First-principles data

## Al₃GaGeAs₂Se (#8)
HSE06 results
theoretical bandgap energy: 1.82 eV

## Sn₂Zn₂Se₃Te (#5)
r2SCAN results
remark: doubtful: it relaxed to a cell whose proportions differ from the given one's by over 8%
aggregate shear-wave velocity VS: 1.597 km/s
θD^el: 175.1 K

## Ca₅OSe₄ (#119), at the lattice parameters of Cd₅OSe₄
optB86b-vdW results
theoretical direct gap Eg,dir: 2.672 eV

## RuAlCl₆ (#166)
r2SCAN results
remark: not the ground state
net spin moment: 0.00 μB/atom

## CaLaZnTaO6 (Cm)
HSE06 results
formation enthalpy: -2.95 eV per atom

## MgScNi₄ (#216)
r2SCAN results
density: 6.463 g cm⁻³
mean nearest-neighbour distance: 2.528 Å
unit-cell edge length a: 6.786 Å
average distance from the Sc site to its 16 nearest neighbors: 2.846 Å

## Rh3Al (P4/mbm)
vdW-DF3-opt2 results
N(E) within ~0.4 eV of EF: 0.877 states/eV per atom

## Ag2HgSnS3Se (Cm), -1% uniaxial strain along [010]
r2SCAN results
energy relative to the unstrained structure: 0.334 meV/atom
applied uniaxial stress (σ > 0 for tension): -0.416 GPa